DFT results

## Au3AgIn [P3m1], (11-20) surface, 9.2 Å film
DFT (PBEsol) results
remark: doubtful: it includes the strain energy of another functional's geometry
surface energy σ: 0.84 J m⁻²

## RuIr [R-3m], (11-20) face, 8.1 Å thick film
PET-MAD-S 1.6 (machine-learned potential) results
surface energy σ: 3.10 J m⁻²

## FeSn2 [I4/mcm], (101) surface, 4.1 Å film
DFT (PBEsol) results
remark: not the ground state
surface energy σ: 0.97 J m⁻²

## TiNiCu [I4mm], (110) face, 11.1 Å thick film
DFT (PBE) results
surface energy σ: 1.73 J m⁻²

## CaMgO4 [P21/c], (001) surface, 10.3 Å film
MACE-MPA-0 (machine-learned potential) results
surface energy σ: 0.63 J m⁻²

## MgScSe2I [I-4m2], (100) face, 6.4 Å thick film
DFT (PBEsol) results
surface energy σ: 0.43 J m⁻²

## RhCo [Pmmn], (100) face, 7.8 Å thick film
optB88-vdW results
remark: doubtful: it includes the strain energy of another functional's geometry
surface energy σ: 2.80 J m⁻²

## NiRu [R-3m], (11-20) face, 6.6 Å thick film
MACE-MPA-0 (machine-learned potential) results
surface energy σ: 2.52 J m⁻²

## PtCuSn2 [P-3m1], (10-10) face, 3.5 Å thick film
RPBE results
remark: doubtful: it includes the strain energy of another functional's geometry
surface energy σ: 0.72 J m⁻²

## Ca3S2Se [P-6m2], (11-20) face, 8.0 Å thick film
r2SCAN meta-GGA results
surface energy σ: 0.85 J m⁻²

## TiTaSi4 [Amm2], (010) face, 3.5 Å thick film
PW91 results
remark: doubtful: it includes the strain energy of another functional's geometry
surface energy σ: 1.91 J m⁻²

## CoAg [R-3m], (11-20) face, 6.8 Å thick film
revPBE results
remark: doubtful: it includes the strain energy of another functional's geometry
surface energy σ: 1.15 J m⁻²